DFT results

wurtzite InP, ε_biax = -4.5% in the (10-10) plane, all other strains zero by Vashishta (force field) -> energy relative to the unstrained structure 50.18 meV/atom, average in-plane stress (σ_xx + σ_yy)/2 (tensile > 0) -7.601 GPa
monoclinic CsI2 [C2/m, no. 12], under biaxial strain of +1% in the (100) plane by GGA-PBEsol -> energy relative to the unstrained structure 0.425 meV/atom, average in-plane stress (σ_xx + σ_yy)/2 (tensile > 0) 0.127 GPa
ZnO, +2.25% [0001]/[1-100] shear strain by PBEsol+D3 -> energy relative to the unstrained structure 0.529 meV/atom, shear stress 0.532 GPa
3R-InAgO2, +1.2% [1-100] uniaxial strain by r²SCAN -> energy relative to the unstrained structure 0.926 meV/atom, σ_uniaxial (tensile > 0) 1.677 GPa
tetragonal InAg2BS4 [I-4, no. 82], under biaxial strain of +3% in the (001) plane by r²SCAN -> energy relative to the unstrained structure 6.931 meV/atom, average in-plane stress (σ_xx + σ_yy)/2 (tensile > 0) 1.791 GPa
tetragonal CdAg2SiSe4 [I-42m, no. 121], +0.5% [001] uniaxial strain by SevenNet-l3i5+D3(BJ) (machine-learned potential) -> energy relative to the unstrained structure 0.046 meV/atom, σ_uniaxial (tensile > 0) 0.121 GPa
CuAl [Pm-3m], +1.6% biaxial strain in the (001) plane by rSCAN (remark: doubtful) -> energy relative to the unstrained structure -4.625 meV/atom
ilmenite-type SnCaO3, -3% [11-20] uniaxial strain by r²SCAN -> energy relative to the unstrained structure 6.262 meV/atom, σ_uniaxial (tensile > 0) -4.811 GPa
trigonal ordered Ga0.5Al0.5Te0.5S0.5 [P3m1, no. 156], under biaxial strain of -1.6% in the (0001) plane by rev-vdW-DF2 -> energy relative to the unstrained structure 4.293 meV/atom, average in-plane stress (σ_xx + σ_yy)/2 (tensile > 0) -1.664 GPa
trigonal MoV5 [P-3m1, no. 164], under biaxial strain of +1.2% in the (0001) plane by OFR2 (remark: doubtful) -> energy relative to the unstrained structure 1.936 meV/atom
trigonal ZnLiRbF6 [P312, no. 149], +0.75% [0001] uniaxial strain by r²SCAN -> energy relative to the unstrained structure 0.084 meV/atom, σ_uniaxial (tensile > 0) 0.241 GPa
monoclinic ordered Ge0.625Si0.375 [Cm, no. 8], under biaxial strain of +2% in the (010) plane by DFT-LDA -> energy relative to the unstrained structure 9.486 meV/atom, average in-plane stress (σ_xx + σ_yy)/2 (tensile > 0) 3.489 GPa
GaSb, +1.2% [001]/[110] shear strain by PET-MAD-S 1.6 (machine-learned potential) -> energy relative to the unstrained structure 0.491 meV/atom, shear stress 0.451 GPa
rhombohedral ordered MgSe0.5Te0.5 [R-3m, no. 166], +0.5% [1-100] uniaxial strain by optB88-vdW -> energy relative to the unstrained structure 0.167 meV/atom, σ_uniaxial (tensile > 0) 0.442 GPa
NiAs-type MgSe [P63/mmc], +2% biaxial strain in the (0001) plane by GGA-PBEsol -> energy relative to the unstrained structure 6.192 meV/atom, average in-plane stress (σ_xx + σ_yy)/2 (tensile > 0) 2.756 GPa
hexagonal ZrN [P-62m, no. 189], under biaxial strain of -1.2% in the (0001) plane by PET-OMAD-S (machine-learned potential) -> energy relative to the unstrained structure 4.862 meV/atom, average in-plane stress (σ_xx + σ_yy)/2 (tensile > 0) -5.193 GPa
hexagonal ordered KSe0.5S0.5 [P6_3mc, no. 186], under biaxial strain of +1.5% in the (0001) plane by r²SCAN -> energy relative to the unstrained structure 2.133 meV/atom, average in-plane stress (σ_xx + σ_yy)/2 (tensile > 0) 0.695 GPa
CdZnTe2 [Pmc21], +3% shear strain between [100] and [001] by OFR2 -> energy relative to the unstrained structure 1.255 meV/atom, shear stress 0.432 GPa
orthorhombic Al2InNP2 [Imm2, no. 44], under biaxial strain of +1.5% in the (001) plane by GGA-PBEsol -> energy relative to the unstrained structure 3.008 meV/atom, average in-plane stress (σ_xx + σ_yy)/2 (tensile > 0) 1.792 GPa
tetragonal BaTeSe2 [P4mm, no. 99], under biaxial strain of -2% in the (001) plane by LAK -> energy relative to the unstrained structure 11.71 meV/atom, average in-plane stress (σ_xx + σ_yy)/2 (tensile > 0) -2.903 GPa
tetragonal SnCd3Se4 [I-42m, no. 121], -1% [100] uniaxial strain by DFT-LDA -> energy relative to the unstrained structure 0.130 meV/atom, σ_uniaxial (tensile > 0) -0.141 GPa
rhombohedral H3SBr [R3m, no. 160], uniaxial strain ∥ [1-100]: +3%, transverse dimensions constant by PBEsol+D4 -> energy relative to the unstrained structure 1.690 meV/atom, σ_uniaxial (tensile > 0) 1.184 GPa
Sn2GeSi [R3m], -1.5% biaxial strain in the (0001) plane by GGA-PBEsol -> energy relative to the unstrained structure 5.656 meV/atom, average in-plane stress (σ_xx + σ_yy)/2 (tensile > 0) -2.079 GPa
tetragonal KRb2TeH [P4/mmm, no. 123], +3% [100] uniaxial strain by SevenNet-l3i5 (machine-learned potential) -> energy relative to the unstrained structure 2.377 meV/atom, σ_uniaxial (tensile > 0) 0.709 GPa